{"formula": "monoclinic VNb2C2", "sg": "C2/c", "xc": "DFT (r2SCAN)", "ΔE_f [eV per atom]": -0.59}